Computed values

- hexagonal Zr5Ge3 in #193, zirconium-site strontium (Sr(Zr)) (8-fold site), 1 in 20: SevenNet-0 (machine-learned potential) substitutional energy 2.2 eV
- La3Zn2Ga in P4/mmm: r²SCAN+SOC average DOS within approximately ±0.4 eV of the Fermi level 0.868 states/eV per atom
- YPt5As in P4/mmm, Si substituting for As, 1 in 4: optPBE-vdW average DOS within approximately ±0.4 eV of the Fermi level 0.262 states/eV per atom
- hexagonal CrTaB4(11-20) in #191, 7.6 Å film: GGA-PBEsol mean nearest-neighbor separation 1.928 Å, geometric slab thickness excluding atomic radii 6.095 Å, minimum atomic pair distance r_min 1.728 Å
- BiGaPt2Hf2, film, in (110) orientation,, about 9 Å thick, with Sb for the outermost Bi: r²SCAN vacuum work function 4.2 eV
- AlZnIr2, film, in (110) orientation,, about 13 Å thick, with Cu for the outermost Ir: GGA-PBEsol (remark: doubtful) average DOS within approximately ±0.2 eV of the Fermi level 0.312 states/eV per atom
- monoclinic Pt7CaBa2B2 in #12, neutral antisite platinum on the barium sublattice (Pt(Ba)), 36-atom cell, from the pure elements: r²SCAN+SOC (remark: doubtful: it includes the strain energy of another functional's geometry) energy of formation 3.0 eV
- hexagonal MnK6Te4 in #186, manganese-site gallium (Ga(Mn)), 1 in 4: r²SCAN cell parameter a 11.01 Å, lattice parameter c 8.381 Å, average distance from the impurity site to the 4 nearest atoms 2.818 Å, ΔV_atom/V_atom 0.272 %
- tetragonal InBa3Se4Cl in #140, neutral barium vacancy (V(Ba)) (9-fold site), 36-atom cell, from the pure elements: N12 (remark: doubtful: it includes the strain energy of another functional's geometry) energy of formation 5.7 eV
- thortveitite-type Sc2Ge2O7, germanium-site vanadium, 1 in 6: HSE calculated largest gap near EF 2.921 eV, calculated occupied-unoccupied gap 2.921 eV, net spin magnetization integrated over the cell 1 μ_B, maximum atom-resolved spin moment 0.789 μ_B
- monoclinic ZnSr2PAs in #11: SOGGA (remark: doubtful: it includes the strain energy of another functional's geometry) heat of formation -0.8 eV per atom
- tetragonal In3Sc2(100) in #83, 10.6 Å film: r²SCAN γ_surf 1.1 J m⁻²
- tetragonal InCuNi2 in #119, neutral copper vacancy (V(Cu)), 32-atom cell: HSE average DOS within approximately ±0.4 eV of the Fermi level 0.404 states/eV per atom
- Y2Au2Pb in P42/mnm, (100) surface, 7.9 Å film: r²SCAN mean nearest-neighbor separation 2.959 Å, geometric slab thickness excluding atomic radii 6.237 Å, minimum atomic pair distance r_min 2.887 Å
- tetragonal ZnAg3Y4(110) in #123, 7.5 Å film: r²SCAN+D3(BJ) (remark: doubtful) average DOS within approximately ±0.2 eV of the Fermi level 0.869 states/eV per atom
- tetragonal Ag2BaF12 in #115: rev-vdW-DF2 heat of formation -1.4 eV per atom